Simulation summary

* ZrTi in C2/m, monoclinic: MACE-MPA-0 (machine-learned potential) ΔH_mix from the P63/mmc end members Zr and Ti 50.34 meV per atom
* Zr3Ti in Imm2, orthorhombic: WC (remark: doubtful: it includes the strain energy of another functional's geometry) ΔH_mix from the P63/mmc end members Zr and Ti 42.82 meV per atom